* the reaction CCHO* + O* → CCO* + OH* on Mo(321): harmonic transition-state theory on RPBE//rev-vdW-DF2 log10 of the forward reaction rate per site in s⁻¹ at unit coverages and 200 °C -4.4, log10 of the forward reaction rate per site in s⁻¹ at unit coverages and 300 °C -1.3, log10 of the forward reaction rate per site in s⁻¹ at unit coverages and 400 °C 0.8, log10 k_b (s⁻¹ per site, unit coverages) at 300 °C 2.7
* the reaction cyclo[CCH(O)CHCHCH]* + O* → cyclo[CCCH(O)CHCH]* + OH* on Ru(10-15): harmonic transition-state theory on r2SCAN+rVV10//rev-vdW-DF2 (remark: the same calculation in rev-vdW-DF2 missed its lab check on barriers) log10 of the forward reaction rate per site in s⁻¹ at unit coverages and 200 °C -2.4, log10 of the forward reaction rate per site in s⁻¹ at unit coverages and 300 °C 0.3, log10 of the forward reaction rate per site in s⁻¹ at unit coverages and 400 °C 2.2, log10 k_b (s⁻¹ per site, unit coverages) at 300 °C 1.4